Simulation summary

Si–N bond cleavage by aqueous H2PO4⁻ in the silicon nitride cluster model SiF3-N(SiH3)2, 3 further explicit waters, etchant at 1 mol/L, associative path by r²SCAN-D4/SMD//B3LYP-D4 (remark: this method missed its lab check; the vibrations don't confirm a saddle) => free energy ΔG at 25 °C of transition state 5 (transfer of hydrogen) relative to the free reactants -15.2 kJ mol⁻¹
nucleophilic cleavage by F⁻ of the Si–N bond in the Si(NH2)F2-NHSiH3 cluster model of Si3N4 in aqueous media, 3 further explicit waters, etchant at 1 mol/L, associative path by PBE0-D3(BJ)/SMD//B3LYP-D4 (remark: this method missed its lab check; in ωB97M-V/SMD it lies below a neighboring minimum, so is no barrier from that side) => free energy ΔG at 25 °C of transition state 5 (transfer of hydrogen) relative to the free reactants 6.5 kJ mol⁻¹
cleavage of the Hf–O bond by H2O2 (O–O bond retained) in water for the Hf(OH)2F-OHf(OH)3 cluster model of HfO2, 3 further explicit waters, etchant at 1 mol/L, a path on which the metal first binds the new group by ωB97M-V/SMD//B3LYP-D4 (remark: this method missed its lab check; includes the metal's uptake of water; the metal may hold too few waters; forms with a further bridge, which can be much lower, were left out) => Gibbs free energy of the fifth transition state (Hf–O bond cleavage) relative to the separated reactants at 25 °C -62.3 kJ mol⁻¹, G(product complex) − G(separated reactants) at 25 °C -67.1 kJ mol⁻¹
the aqueous cleavage of the Si-N bond of Si(NH2)3-N(CH3)SiH3 (a cluster model of SiCN) by water (helped by H3PO4), 3 further explicit waters, etchant at 1 mol/L, associative path by r²SCAN-D4/SMD//B3LYP-D4 (remark: this method missed its lab check; in ωB97M-V/SMD it lies below a neighboring minimum, so is no barrier from that side) => relative Gibbs free energy of TS5 (2 H transfers, 25 °C, separated reactants = 0) -68.3 kJ mol⁻¹, Gibbs energy of the seventh transition state relative to the separated reactants (H transfer, 25 °C) -63.9 kJ/mol, Gibbs energy of the eighth transition state relative to the separated reactants (H transfer, 25 °C) -56.2 kJ/mol
HO2⁻-induced Si–O scission in SiF3-OSi(OH)3 (a cluster mimicking SiO2) in aqueous medium via a pathway that preserves the reagent's O–O bond, 3 further explicit waters, etchant at 1 mol/L, associative path by LC-ωPBE-D3(BJ)/SMD//B3LYP-D4 (remark: this method missed its lab check; the vibrations don't confirm a saddle) => free energy ΔG at 25 °C of transition state 5 (transfer of hydrogen) relative to the free reactants -23.3 kJ mol⁻¹
the aqueous cleavage of the Si-N bond of Si(NHSiH3)F2-NHSiH3 (a cluster model of silicon nitride) by water (helped by H3PO4), 3 further explicit waters, etchant at 1 mol/L, associative path by PBE0-D3(BJ)/SMD//B3LYP-D4 (remark: this method missed its lab check; in ωB97M-V/SMD it lies below a neighboring minimum, so is no barrier from that side) => free energy ΔG at 25 °C of transition state 5 (transfer of hydrogen) relative to the free reactants -25.2 kJ mol⁻¹
aqueous cleavage of the Si-N bond of Si(NH2)2F-NHSiH3 (a cluster model of silicon nitride) by H2O2 (keeping its O-O bond), 3 further explicit waters, etchant at 1 mol/L, associative path by LC-ωPBE-D3(BJ)/SMD//B3LYP-D4 (remark: this method missed its lab check) => Gibbs energy of the fifth transition state relative to the separated reactants (Si-O forms, 25 °C) 27.2 kJ/mol, relative Gibbs energy of intermediate 5 (adduct, 25 °C, separated reactants = 0) -33.2 kJ mol⁻¹, Gibbs free energy of intermediate 6 (adduct) relative to the separated reactants at 25 °C -12.6 kJ mol⁻¹, Gibbs energy of the seventh transition state relative to the separated reactants (H transfer, 25 °C) 2.9 kJ/mol, free energy of the seventh intermediate, an adduct, with respect to the isolated reactants at 25 °C -8.7 kJ mol⁻¹, Gibbs energy of the eighth transition state relative to the separated reactants (Si-N breaks, 25 °C) 10.2 kJ/mol
the aqueous cleavage of the Si-N bond of Si(NH2)(OH)2-NH2 (a cluster model of silicon nitride) by OH⁻, 3 further explicit waters, etchant at 1 mol/L, associative path by ωB97M-V/C-PCM//B3LYP-D4 (remark: this method missed its lab check; in ωB97M-V/SMD it lies below a neighboring minimum, so is no barrier from that side) => free energy ΔG at 25 °C of transition state 5 (transfer of hydrogen) relative to the free reactants 29.3 kJ mol⁻¹, TS6 Gibbs energy vs. free reactants (Si-N bond rupture, 25 °C) 25.9 kJ mol⁻¹